DFT results

DFT (PBE) predicts that PdRuFe4 in Cmme, orthorhombic (superlattice with a 2 + 2 repeat) has a mean distance from Pd to its 14 nearest neighbours of 2.783 Å.